DFT results

chlorinated monoclinic HfO2(-111), with 2.3 terminal Cl and 6.9 bridging Cl per nm², MoF6 adsorbed, 1.31 nm² cell
functional: transition-state theory on HSE06-D3(BJ)//r²SCAN+rVV10
remark: not checked against measurements; includes the strain of a crowded layer
log10 of the rate constant of molecular desorption in s⁻¹ (150 °C): 11.7
log10 of the rate constant of molecular desorption in s⁻¹ (250 °C): 12.4
log10 of the rate constant of molecular desorption in s⁻¹ (350 °C): 12.8
log10 of the rate constant of molecular desorption in s⁻¹ (450 °C): 13.1

bare tungsten(110), reaction LaCp3 → C15H14La* + H* (by C-H scission; LaCp3 = tris(cyclopentadienyl)lanthanum) at a full inhibitor layer of aniline (bound by aniline → C6H6N* + ½ H2; 2.7 per nm²), less one molecule per cell,, A = 1.48 nm², P = 10 Pa
functional: transition-state theory on optB88-vdW//r²SCAN+rVV10
remark: not checked against measurements; with estimated vibrations
Arrhenius activation energy of the reaction from the adsorbed state (250 °C): 0.35 eV
log10 of the rate constant of the reaction from the adsorbed state in s⁻¹ (250 °C): 9.7
log10 of the reverse rate constant in s⁻¹ (250 °C): 3.6
log10 of the reaction probability per collision (250 °C): 0.0

(2×2) oxygen-covered Ru(0001) surface (¼ ML in threefold hcp sites), bis(ethylcyclopentadienyl)ruthenium adsorbed on a full inhibitor layer of butanethiol (bound by BuSH → C4H9S* + ½ H2; 5.7 per nm²), A = 1.76 nm², P = 10 Pa
functional: transition-state theory on r²SCAN+rVV10
remark: not checked against measurements; with estimated vibrations
log10 of the equilibrium fractional coverage by the intact molecule, ignoring reactions (250 °C): -9.9

a-SiO2 with a surface OH coverage of 4.1 per nm², MoO2Cl2 adsorbed on a full inhibitor layer of benzoic acid (bound by PhCOOH + OH* → C7H5O2* + H2O; 3.4 per nm²), A = 1.45 nm², P = 10 Pa
functional: transition-state theory on HSE06-D3(BJ)//r²SCAN+rVV10
remark: not checked against measurements; one patch of a glass that a learned potential made; the slab has a lower form; with estimated vibrations
log10 of the equilibrium fractional coverage by the intact molecule, ignoring reactions (400 °C): -9.1

clean (100) surface of TiN, reaction C2H5S* + H2 → C2H6S + H* at a full inhibitor layer of diethyl sulfide (bound by Et2S → C2H5S* + C2H5*; 2.2 per nm²), A = 1.78 nm², P = 10 Pa
functional: transition-state theory on r²SCAN+rVV10
remark: this method missed its lab check on layers' densities and losses
log10 of the net rate per site in s⁻¹, ignoring competing reactions (150 °C): -11.7
log10 of the net rate per site in s⁻¹, ignoring competing reactions (250 °C): -8.1
log10 of the net rate per site in s⁻¹, ignoring competing reactions (350 °C): -5.7
log10 of the net rate per site in s⁻¹, ignoring competing reactions (450 °C): -3.9

bare copper(111), tricarbonyl(trimethylenemethane)ruthenium adsorbed on a full inhibitor layer of 1-hexene (bound by BuCHCH2 → C6H11* + ½ H2; 2.7 per nm²), A = 1.48 nm², P = 10 Pa
functional: transition-state theory on r²SCAN+rVV10
remark: not checked against measurements; with estimated vibrations
log10 of the equilibrium fractional coverage by the intact molecule, ignoring reactions (250 °C): -7.2